[PBEsol] K2 Mg1 Se4 Zn2 (No. 12): arithmetic mean of the Voigt and Reuss shear moduli = 17.27 GPa, Hill-averaged Young's modulus = 43.66 GPa, highest Γ-point phonon frequency of the simulation cell = 277.4 cm-1, νH = 0.264, isotropic aggregate VP = 3.609 km/s, S-wave velocity of the polycrystalline material = 2.042 km/s
[PET-OMAD-S (machine-learned potential)] CdP4 (P21/c): arithmetic mean of the Voigt and Reuss shear moduli = 22.73 GPa, Hill-averaged Young's modulus = 60.63 GPa, νH = 0.334, isotropic aggregate VP = 4.830 km/s, S-wave velocity of the polycrystalline material = 2.413 km/s, Debye characteristic temperature from elastic data = 296.4 K
[LDA] rock-salt tin monoselenide: arithmetic mean of the Voigt and Reuss shear moduli = 32.77 GPa, Hill-averaged Young's modulus = 83.87 GPa, elastic modulus C11 = 159.5 GPa, elastic modulus C12 = 15.42 GPa, elastic modulus C44 = 18.11 GPa, νH = 0.280 [experimental value: SnSe (Pnma): Young's modulus = 26.4 GPa (ultrasonic pulse echo); SnSe (α, Pnma): shear modulus = 16 GPa, Poisson's ratio = 0.22]
[MACE-MPA-0 (machine-learned potential)] CdGa2PbAs4 (I-42m): arithmetic mean of the Voigt and Reuss shear moduli = 17.03 GPa, Hill-averaged Young's modulus = 45.78 GPa, elastic modulus C11 = 59.49 GPa, elastic modulus C12 = 40.74 GPa, elastic modulus C13 = 42.52 GPa, elastic modulus C33 = 72.16 GPa
[PET-OMAD-S (machine-learned potential)] Ag2 Be1 Br4 (No. 121): arithmetic mean of the Voigt and Reuss shear moduli = 4.28 GPa, Hill-averaged Young's modulus = 11.83 GPa, elastic modulus C11 = 19.66 GPa, elastic modulus C12 = 12.50 GPa, elastic modulus C13 = 18.45 GPa, elastic modulus C33 = 27.60 GPa
[SevenNet-l3i5 (machine-learned potential)] Au1 Rb1 Se2 (No. 127): arithmetic mean of the Voigt and Reuss shear moduli = 5.27 GPa, Hill-averaged Young's modulus = 14.32 GPa, elastic modulus C11 = 17.50 GPa, elastic modulus C12 = 14.29 GPa, elastic modulus C13 = 11.95 GPa, elastic modulus C33 = 53.34 GPa
[PET-OMAD-S (machine-learned potential)] Cu4 K1 S3 (No. 123): arithmetic mean of the Voigt and Reuss shear moduli = 17.40 GPa, Hill-averaged Young's modulus = 46.77 GPa, elastic modulus C11 = 88.88 GPa, elastic modulus C12 = 27.67 GPa, elastic modulus C13 = 39.33 GPa, elastic modulus C33 = 62.43 GPa
[PET-OMAD-S (machine-learned potential)] stannite Cu2HgSiTe4: arithmetic mean of the Voigt and Reuss shear moduli = 19.15 GPa, Hill-averaged Young's modulus = 51.33 GPa, elastic modulus C11 = 70.59 GPa, elastic modulus C12 = 45.52 GPa, elastic modulus C13 = 46.26 GPa, elastic modulus C33 = 65.22 GPa
[MACE-MPA-0 (machine-learned potential)] PbB2HfO6 (R-3): arithmetic mean of the Voigt and Reuss shear moduli = 46.20 GPa, Hill-averaged Young's modulus = 120.8 GPa, elastic modulus C11 = 219.3 GPa, elastic modulus C12 = 73.95 GPa, elastic modulus C13 = 70.10 GPa, elastic modulus C33 = 118.5 GPa
[PET-OMAD-S (machine-learned potential)] Ge1 Si11 (No. 25): arithmetic mean of the Voigt and Reuss shear moduli = 49.52 GPa, Hill-averaged Young's modulus = 124.6 GPa, νH = 0.258, empirical Vickers hardness estimate = 7.478 GPa, isotropic aggregate VP = 7.630 km/s, S-wave velocity of the polycrystalline material = 4.356 km/s
[PET-OMAD-S (machine-learned potential)] Ba2ZrPtO6 (Fm-3m): arithmetic mean of the Voigt and Reuss shear moduli = 89.24 GPa, Hill-averaged Young's modulus = 227.7 GPa, elastic modulus C11 = 322.9 GPa, elastic modulus C12 = 92.49 GPa, elastic modulus C44 = 75.15 GPa, νH = 0.276
[PBEsol] Hg2 Se2 Sn1 Te1 (No. 44): arithmetic mean of the Voigt and Reuss shear moduli = 12.16 GPa, Hill-averaged Young's modulus = 31.20 GPa, νH = 0.283, isotropic aggregate VP = 2.244 km/s, S-wave velocity of the polycrystalline material = 1.235 km/s, Debye characteristic temperature from elastic data = 135.0 K
[PET-OMat-S (machine-learned potential)] Ba1 Ge4 Mg2 Sr1 Zn4 (No. 12): arithmetic mean of the Voigt and Reuss shear moduli = 12.46 GPa, Hill-averaged Young's modulus = 34.30 GPa, highest Γ-point phonon frequency of the simulation cell = 225.3 cm-1, energy relative to the composition-weighted average of SrMgZn2Ge2 and BaMgZn2Ge2 in their P-3m1 forms = 3.248 meV/atom, νH = 0.376, isotropic aggregate VP = 3.462 km/s
[PET-OMat-S (machine-learned potential)] Zr6GaZn (P-6m2): arithmetic mean of the Voigt and Reuss shear moduli = 39.99 GPa, Hill-averaged Young's modulus = 105.3 GPa, elastic modulus C11 = 142.2 GPa, elastic modulus C12 = 81.82 GPa, elastic modulus C13 = 64.66 GPa, elastic modulus C33 = 152.0 GPa
[PET-OMAD-S (machine-learned potential)] Ca2 Pd3 Sn2 (No. 160): arithmetic mean of the Voigt and Reuss shear moduli = 29.61 GPa, Hill-averaged Young's modulus = 78.57 GPa, elastic modulus C11 = 120.6 GPa, elastic modulus C12 = 68.82 GPa, elastic modulus C13 = 52.12 GPa, elastic modulus C33 = 100.8 GPa
[PET-OMat-S (machine-learned potential)] ordered IrSi0.5Ge1.5 (No. 6): arithmetic mean of the Voigt and Reuss shear moduli = 59.45 GPa, Hill-averaged Young's modulus = 156.2 GPa, highest Γ-point phonon frequency of the simulation cell = 394.8 cm-1, energy relative to the composition-weighted average of IrGe2 and IrSi2 in their Pnnm forms = 0.399 meV/atom, νH = 0.313, isotropic aggregate VP = 4.628 km/s
[PBEsol] Ba1 Bi2 Ca1 Li2 (No. 164): arithmetic mean of the Voigt and Reuss shear moduli = 26.58 GPa, Hill-averaged Young's modulus = 62.85 GPa, elastic modulus C11 = 73.29 GPa, elastic modulus C12 = 13.92 GPa, elastic modulus C13 = 16.70 GPa, elastic modulus C33 = 56.99 GPa
[PET-OMAD-S (machine-learned potential)] Al1 Cd3 Pt4 (No. 139): arithmetic mean of the Voigt and Reuss shear moduli = 55.44 GPa, Hill-averaged Young's modulus = 149.5 GPa, elastic modulus C11 = 217.2 GPa, elastic modulus C12 = 131.2 GPa, elastic modulus C13 = 141.7 GPa, elastic modulus C33 = 220.2 GPa
[PET-MAD-S 1.6 (machine-learned potential)] Al1 C1 La1 O1 (No. 186): arithmetic mean of the Voigt and Reuss shear moduli = 66.68 GPa, Hill-averaged Young's modulus = 171.3 GPa, elastic modulus C11 = 201.9 GPa, elastic modulus C12 = 84.49 GPa, elastic modulus C13 = 105.2 GPa, elastic modulus C33 = 201.6 GPa
[PET-MAD-S 1.6 (machine-learned potential)] Au2 Cs3 P2 Rb1 (No. 6): arithmetic mean of the Voigt and Reuss shear moduli = 6.78 GPa, Hill-averaged Young's modulus = 18.14 GPa, νH = 0.338, isotropic aggregate VP = 2.204 km/s, S-wave velocity of the polycrystalline material = 1.090 km/s, Debye characteristic temperature from elastic data = 112.2 K
[GFN1-xTB (tight binding)] GaAl4P2As3 (Imm2): arithmetic mean of the Voigt and Reuss shear moduli = 32.35 GPa, Hill-averaged Young's modulus = 83.47 GPa, νH = 0.290, empirical Vickers hardness estimate = 4.885 GPa, isotropic aggregate VP = 5.562 km/s, S-wave velocity of the polycrystalline material = 3.024 km/s
[PET-OMat-S (machine-learned potential)] Ba1 Ga2 Pd2 Sn4 Sr1 (No. 38): arithmetic mean of the Voigt and Reuss shear moduli = 24.41 GPa, Hill-averaged Young's modulus = 63.87 GPa, νH = 0.308, isotropic aggregate VP = 3.586 km/s, S-wave velocity of the polycrystalline material = 1.888 km/s, Debye characteristic temperature from elastic data = 213.5 K
[BLYP] Li1 Pb1 Rh1 Ti1 (No. 216): arithmetic mean of the Voigt and Reuss shear moduli = 29.58 GPa, Hill-averaged Young's modulus = 80.74 GPa, elastic modulus C11 = 125.4 GPa, elastic modulus C12 = 86.68 GPa, elastic modulus C44 = 39.32 GPa
[PET-OMAD-S (machine-learned potential)] Au1 Ba2 I1 O2 (No. 166): arithmetic mean of the Voigt and Reuss shear moduli = 10.93 GPa, Hill-averaged Young's modulus = 29.97 GPa, elastic modulus C11 = 60.03 GPa, elastic modulus C12 = 36.25 GPa, elastic modulus C13 = 25.28 GPa, elastic modulus C33 = 56.64 GPa
[PET-OMat-S (machine-learned potential)] Hf1 Mo4 Ta1 (No. 164): arithmetic mean of the Voigt and Reuss shear moduli = 70.15 GPa, Hill-averaged Young's modulus = 188.9 GPa, elastic modulus C11 = 305.2 GPa, elastic modulus C12 = 163.2 GPa, elastic modulus C13 = 165.3 GPa, elastic modulus C33 = 257.6 GPa
[SevenNet-0 (machine-learned potential)] PdCuNiSn2 (P3m1): arithmetic mean of the Voigt and Reuss shear moduli = 7.55 GPa, Hill-averaged Young's modulus = 22.16 GPa, elastic modulus C11 = 126.4 GPa, elastic modulus C12 = 116.6 GPa, elastic modulus C13 = 91.14 GPa, elastic modulus C33 = 161.2 GPa
[PET-OMat-S (machine-learned potential)] Hg1 Na2 Se1 Si1 Te3 (No. 8): arithmetic mean of the Voigt and Reuss shear moduli = 7.98 GPa, Hill-averaged Young's modulus = 20.93 GPa, highest Γ-point phonon frequency of the simulation cell = 400.2 cm-1, νH = 0.311, isotropic aggregate VP = 2.481 km/s, S-wave velocity of the polycrystalline material = 1.298 km/s
[GAM] CuHg2GaSe4 (I-4): arithmetic mean of the Voigt and Reuss shear moduli = 18.01 GPa, Hill-averaged Young's modulus = 46.81 GPa, elastic modulus C11 = 54.54 GPa, elastic modulus C12 = 31.61 GPa, elastic modulus C13 = 31.48 GPa, elastic modulus C33 = 52.20 GPa
[PBEsol] Ge3 S2 Se4 Sn3 (No. 164): arithmetic mean of the Voigt and Reuss shear moduli = 36.17 GPa, Hill-averaged Young's modulus = 90.61 GPa, elastic modulus C11 = 102.7 GPa, elastic modulus C12 = 26.09 GPa, elastic modulus C13 = 50.00 GPa, elastic modulus C33 = 93.23 GPa
[PET-OMAD-S (machine-learned potential)] CGeSi4 (Imm2): arithmetic mean of the Voigt and Reuss shear moduli = 59.69 GPa, Hill-averaged Young's modulus = 151.4 GPa, νH = 0.268, empirical Vickers hardness estimate = 9.013 GPa, isotropic aggregate VP = 7.580 km/s, S-wave velocity of the polycrystalline material = 4.267 km/s
[MACE-MPA-0 (machine-learned potential)] Ag1 Al5 (No. 12): arithmetic mean of the Voigt and Reuss shear moduli = 20.19 GPa, Hill-averaged Young's modulus = 56.03 GPa, νH = 0.388, isotropic aggregate VP = 5.231 km/s, S-wave velocity of the polycrystalline material = 2.240 km/s, Debye characteristic temperature from elastic data = 294.9 K
[LDA] Br1 Cs1 O4 (No. 216): arithmetic mean of the Voigt and Reuss shear moduli = 12.11 GPa, Hill-averaged Young's modulus = 31.53 GPa, elastic modulus C11 = 50.63 GPa, elastic modulus C12 = 14.44 GPa, elastic modulus C44 = 9.20 GPa